Computed values

Within DFT-PBEsol, Co3NiCu2 [P4mm] (+1% biaxial strain in the (001) plane, other dimensions held) (remark: doubtful) is found to have an E<sub>strain</sub> of 2.812 meV per atom.

tetradymite-type Sb<sub>2</sub>SeTe<sub>2</sub> ((11-20) plane strained biaxially by -3%) was studied in PET-OMAD-S+D3(BJ) (machine-learned potential), where its E<sub>strain</sub> equals 13.15 meV per atom and its ⟨σ<sub>∥</sub>⟩ (tension positive) equals -2.732 GPa.

Within MACE-MPA-0 (machine-learned potential), Ir<sub>7</sub>RhNi<sub>2</sub> [P3m1, No. 156] (-3% strain applied along the [0001] axis) is found to have an E<sub>strain</sub> of 13.80 meV per atom and a uniaxial stress σ (positive in tension) of -10.84 GPa.

TiCo7 [Fm-3m] (-2.25% biaxial strain in the (001) plane) was studied in MEAM (force field), where its E<sub>strain</sub> equals 4.644 meV per atom and its ⟨σ<sub>∥</sub>⟩ (tension positive) equals -3.285 GPa.